Computed values

When YCuS₂ (space group P3m1, no. 156) is calculated with DFT (r2SCAN), the density is 4.44 g/cm³, the energy above competing phases is 6 meV/atom and the cohesive energy is 5.08 eV/atom. We ran r2SCAN, from the Fermi surface on YTh2Pd2 (space group R-3) and found that its mean plasma frequency is 2.16 eV.